Compound; Space group; Functional; Remark; Result
Al₂S₆Zn₃; R3; r2SCAN; -; "highest phonon frequency 482 cm-1; highest longitudinal phonon frequency at gamma 482 cm-1; mean phonon frequency 246 cm-1; Debye temperature of the mean phonon frequency 471 K; widest phonon gap 45 cm-1; zero point energy 45.7 meV/atom"
Ag₂AlInO₄; P-3m1; r2SCAN; -; "highest phonon frequency 740 cm-1; highest longitudinal phonon frequency at gamma 740 cm-1; mean phonon frequency 324 cm-1; Debye temperature of the mean phonon frequency 622 K; widest phonon gap 10 cm-1; zero point energy 60.3 meV/atom"
BaFeO₅Sr₂; Immm; r2SCAN+U; "has imaginary modes; may be too low, without LO-TO splitting"; highest phonon frequency 539 cm-1
Tl2Sr3I8; C2/m; r2SCAN+rVV10; -; "highest phonon frequency 159 cm-1; highest longitudinal phonon frequency at gamma 158 cm-1; mean phonon frequency 69 cm-1; Debye temperature of the mean phonon frequency 132 K; widest phonon gap 21 cm-1; zero point energy 12.8 meV/atom"